Computed values

1. Zr2Ta3Ir (P63/mmc), neutral Zr vacancy, 36-atom cell: r2SCAN+SOC (remark: doubtful: the average over energy may be far from the value at the Fermi level itself, and can even change the other way) electronic DOS in a window of about ±0.4 eV centered on the Fermi energy 0.807 states/eV per atom
2. ReW$_{3}$Se$_{7}$Te (Pm), P at the Se position (site 1 of 7), 7.14% P substitution: r2SCAN+SOC electronic DOS in a window of about ±0.4 eV centered on the Fermi energy 0.184 states/eV per atom
3. Zr<sub>2</sub>PdSi<sub>2</sub> (P4/mbm, tetragonal): DFT (LDA) electronic DOS in a window of about ±0.4 eV centered on the Fermi energy 0.428 states/eV per atom
4. C38-type MnAlGe, Zn<sub>Ge</sub>, 1 out of 8: r2SCAN+rVV10 electronic DOS in a window of about ±0.4 eV centered on the Fermi energy 0.333 states/eV per atom, electron spin polarization in an energy window around E<sub>F</sub> 7.79 %, total spin moment per cell 17.38 μB, maximum local spin moment 2.439 μB
5. Mg<sub>2</sub>Ta<sub>2</sub>Ir<sub>3</sub> (R-3m, rhombohedral), Ru<sub>Ir</sub> (11-fold site), 1 out of 12: HISS electronic DOS in a window of about ±0.4 eV centered on the Fermi energy 0.278 states/eV per atom
6. Ba<sub>2</sub>CaIn<sub>2</sub>Sb<sub>4</sub> (C2/m, monoclinic): HSE12s (remark: doubtful) electronic DOS in a window of about ±0.4 eV centered on the Fermi energy 0.210 states/eV per atom
7. Co<sub>2</sub>Si (Pnma, orthorhombic): DFT-HSE06 (remark: doubtful: it relaxed to a cell whose proportions differ from the given one's by over 8%) electronic DOS in a window of about ±0.4 eV centered on the Fermi energy 0.209 states/eV per atom, electron spin polarization in an energy window around E<sub>F</sub> -1.97 %, maximum local spin moment 1.643 μB
8. SrPtAl6 (P4/mmm), Pd substituting for Pt, 1 in 4: DFT (LDA) electronic DOS in a window of about ±0.4 eV centered on the Fermi energy 0.296 states/eV per atom
9. La<sub>2</sub>Ir<sub>4</sub>AlSn<sub>3</sub> (P-4m2, tetragonal), Cd<sub>Al</sub>, 1 out of 4: r2SCAN+SOC electronic DOS in a window of about ±0.4 eV centered on the Fermi energy 0.562 states/eV per atom
10. Sr<sub>2</sub>GaTe<sub>4</sub> (P2<sub>1</sub>/m, monoclinic): DFT-r2SCAN electronic DOS in a window of about ±0.4 eV centered on the Fermi energy 0.075 states/eV per atom
11. TaPt<sub>3</sub> (Pmmn, orthorhombic): OFR2 electronic DOS in a window of about ±0.4 eV centered on the Fermi energy 0.532 states/eV per atom
12. Y<sub>7</sub>Ga<sub>3</sub>N<sub>2</sub> (P2/m, monoclinic), Cd<sub>Ga</sub> (16-fold site), 1 out of 6: r2SCAN+D3(BJ)-ATM+SOC electronic DOS in a window of about ±0.4 eV centered on the Fermi energy 0.473 states/eV per atom